Calculated properties

rhombohedral thallium praseodymium telluride (TlPrTe2) in R-3m | r2SCAN+rVV10 | shear modulus: 20 GPa | Young's modulus: 50 GPa
AgBiPo2 in Pnma | r2SCAN+rVV10 | formation energy from the elements: -0.04 eV per atom
rhombohedral aluminum chromium oxide (AlCrO3) in R-3, element: Cr | PBEsol+U+V | mean U_LR: 6.39 eV | average intersite interaction V with the ligands from linear-response theory: 0.97 eV | d-orbital contribution to the valence band maximum from PBEsol+U+V: 15 %
orthorhombic lithium chromium oxide (Li4CrO4) in Cmcm | a test of r2SCAN's magnetic order (no splitting calculated) | average altermagnetic splitting ⟨ΔE⟩ from HSE06: 0.000 eV
orthorhombic barium manganese technetium oxide (BaMnTc2O6) in Pmc2_1 | r2SCAN+U | theoretical VBM–CBM gap: 1.32 eV
monoclinic manganese iron boride (MnFe2B3) in P2_1/c | r²SCAN | crystallographic density D_x: 6.71 g/cm3 | signed distance to the hull of all other phases (positive above): 19 meV per atom | cohesive energy E_c: 5.52 eV per atom | DOS at the Fermi level: 0.46 per eV per atom
monoclinic mercury nickel fluoride (HgNiF5) in C2/m | r2SCAN+U | maximum magnetic moment on an individual atom: 0.92 μ_B | volume magnetization μ_0M: 0.00 T | FM stabilisation energy against the most favourable competing order: -61 meV per magnetic atom
monoclinic strontium iron oxide (Sr4Fe2O7) in C2/m | r2SCAN+U | theoretical direct gap E_g^dir: 1.74 eV
trigonal TlInSe2O8 in P321 | r²SCAN | formation energy from the elements: -0.99 eV per atom
hexagonal cesium mercury arsenide (CsHgAs) in P6_3/mmc | HSEsol | formation energy from the elements: -0.43 eV per atom
RbFeF3 in Cmmm | r2SCAN+U fit to orders, Monte Carlo | antiferromagnetic ordering temperature T_N by total-energy mapping: 100 K [measured: RbFeF3 (cubic perovskite, Pm-3m): Néel temperature 102 K (approximate, Mössbauer spectroscopy)]
TlBiSe2 in R-3m | HSE | theoretical direct gap E_g^dir: 0.50 eV